Calculated properties

formula & space group & case & functional & average distance d_avg from Zr to the 4 nearest atoms [angstrom] \\
\hline
triclinic ZrSnS3Te & P1 & superlattice period 3 + 3 & DFT-r2SCAN & 2.503 \\